DFT results

[r2SCAN] Sc4CSe3 [Cmmm]: cell parameter a = 7.582 Å, length of lattice vector b = 10.62 Å, c-axis lattice parameter = 3.667 Å
[r2SCAN] hexagonal Ti4InGeC2 [P-6m2], V_In^0 defect, supercell of 32 atoms: average nearest-neighbor outward relaxation at the defect site = 0.003 Å, largest displacement magnitude among host-lattice atoms = 0.021 Å
[HISS] tetragonal Zr5Se4(001) slab [I4/m], t_film = 7.2 Å (remark: doubtful: it includes the strain energy of another functional's geometry): surface formation energy = 1.31 J/m^2
[r2SCAN] tetragonal LaRh2GaGe [I4mm], Ga_Ge^0 defect, supercell of 25 atoms: average nearest-neighbor outward relaxation at the defect site = 0.019 Å, largest displacement magnitude among host-lattice atoms = 0.026 Å
[r2SCAN] monoclinic Sr3Pd8Au [C2/m]: cell parameter a = 9.512 Å, length of lattice vector b = 5.492 Å, c-axis lattice parameter = 9.555 Å
[r2SCAN] Rh5PdSe8 [I-4m2], neutral Se-on-Rh antisite (6-fold site), 28-atom cell: average nearest-neighbor outward relaxation at the defect site = 0.120 Å, largest displacement magnitude among host-lattice atoms = 0.150 Å
[r2SCAN] trigonal IrSn [P-3m1], Mg_Sn defect, 1 out of 18: energy of substitution = 0.73 eV
[r2SCAN] rhombohedral TiW2Mo4Al [R-3m], Fe_Mo defect (next to 1 Al, 3 Ti and 4 W), 1 out of 16: cell parameter a = 4.438 Å, c-axis lattice parameter = 21.65 Å, mean distance between the dopant and its 8 nearest neighbours = 2.683 Å, lattice volume change on a per-atom basis = -0.954 %
[vdW-DF3-opt1] Sr2BiI [R-3m]: theoretical minimum vertical band gap = 0.970 eV
[optB88-vdW] monoclinic In3Ga4PAs6 [Cm], Zn_Ga defect (site 3 of 4), 1 out of 12 (remark: doubtful: it includes the strain energy of another functional's geometry): energy of substitution = 0.54 eV
[MACE-MPA-0 (machine-learned potential)] tetragonal Cr4Ru [I4/m]: compression modulus = 208 GPa
[MVS] RhNbSe2Te2 [Pm], sheet, 2 layers: near-Fermi-level density of states (DOS, window half-width ≈ 0.2 eV) = 0.122 states/eV per atom